Pt2SSe2Te (space group P3m1), two-dimensional (2D) nanosheet, 2-layer
functional: DFT (LDA)
density of states within about 0.2 eV of the Fermi energy: 0.248 states/eV per atom